First-principles data

β-Ga$_2$O$_3$ in C2/m, No. 12, defect pair of zinc incorporated on the gallium sublattice and iron incorporated on the gallium sublattice, charge -1, spin 5/2, on the Ga site with 4 O at a mean 1.84 Å and the Ga site with 6 O at a mean 2.00 Å, about C1 symmetry, nucleus: Ga with 6 O at 1.89 to 2.09 Å, 3.02 Å from the atom with the most spin
functional: DD-PBE0 on HSE06 geometries
⁶⁹Ga quadrupolar coupling constant C$_Q$: -13.1 MHz
net spin within the atom's Voronoi cell: 0.005 electrons

wurtzite GaN in P63mc, In on Ga's site next to Mn on Ga's site, charge +1, spin 3/2, about C1 symmetry, nucleus: Ga with 4 N at 1.93 to 2.01 Å, 3.18 Å from the atom with the most spin
functional: r²SCAN on HSE06 geometries
⁶⁹Ga quadrupolar coupling constant C$_Q$: 16.8 MHz
net spin within the atom's Voronoi cell: 0.008 electrons